DFT results

Calculations on CuPt-ordered Ga2PAs (R3m) (+1% biaxial strain in the (0001) plane) with MACE-MPA-0 (machine-learned potential) yield a lowest ω_opt(Γ) (< 0 if imaginary) of 74.89 1/cm.
Calculations on RuNiGa2 (P4/mmm, #123) with LDA yield a lowest ω_opt(Γ) (< 0 if imaginary) of 124.7 1/cm.
Calculations on Mn3RhN (Pm-3m, #221) (at 12 GPa) with LDA yield a lowest ω_opt(Γ) (< 0 if imaginary) of -123.7 1/cm.
Calculations on tetragonal barium peroxide (I4/mmm, #139) (-2% biaxial strain in the (110) plane) with PBE yield a lowest ω_opt(Γ) (< 0 if imaginary) of 98.26 1/cm, an average electronic part of the relative permittivity of 3.572 and a directionally averaged long-wavelength refractive index of 1.890. Experimentally, unstrained BaO2 (I4/mmm) has a refractive index of 1.775 (at 589 nm, middle principal value).
Calculations on In4PAsSb2 (Cm, #8) with MACE-MPA-0 (machine-learned potential) yield a lowest ω_opt(Γ) (< 0 if imaginary) of 39.92 1/cm.
Calculations on Pd2AuAg (Pmm2, #25) with EAM (force field) yield a lowest ω_opt(Γ) (< 0 if imaginary) of 66.60 1/cm.
Calculations on gallium arsenide (GaAs) (-1.5% biaxial strain in the (001) plane) with PBE+D3(BJ) yield a lowest ω_opt(Γ) (< 0 if imaginary) of 276.5 1/cm.
With PBE+D3(BJ), we obtain for indium monoselenide (InSe) (R3m, #160) (+0.75% biaxial strain in the (0001) plane) a lowest ω_opt(Γ) (< 0 if imaginary) of 38.92 1/cm.